{"formula": "CoSO", "sg": "P3m1", "xc": "PBE+D3(BJ)", "volume [Å³ per atom]": 11.8}
{"formula": "triclinic As4Sb4Se5STe6", "sg": "P-1", "xc": "PBE+D3(BJ)", "volume [Å³ per atom]": 26.7}